SevenNet-l3i5 (machine-learned potential) run on monoclinic O3SSi2 in C2, C2 order with 38% unlike pairs finished: energy per atom referenced to the C2-ordered phase with 54% unlike pairs = -19.16 meV atom⁻¹